DFT results

Compound  Case  Functional  Remark  Result
amorphous indium gallium oxide with an atomic In:Ga ratio of 1:2  O atom (neighbours Ga at 1.84 Å (which has 4 O), Ga at 1.88 Å (4 O), Ga at 2.00 Å (6 O)), pristine, quenched model 8, 1 eV broadening, energies calibrated against the measured ZnO peak  LAK with a full core hole on r²SCAN geometries  not checked against measurements; a learned potential made the glass  σ_peak (O K-edge absorption, 1st of 3 peaks) 1.29 Mb; σ_abs at O K-edge peak 2 of 3 0.72 Mb; σ_peak (O K-edge XAS, peak 3 of 3) 0.79 Mb
bare Ag(111)  band of the antisymmetric deformation of CH3 bonded to N (the higher in wavenumber of 2 such; 2 modes per cell) at the reacting site after the step SiMe3(NMe2) → SiMe3* + NMe2*, 1.2 nm² cell  r²SCAN+rVV10  such values missed their lab check in r2SCAN+rVV10; the product may have lower forms  intensity-weighted mean harmonic frequency 1481 cm-1; harmonic wavenumber after deuteration (H → D) 1069 cm-1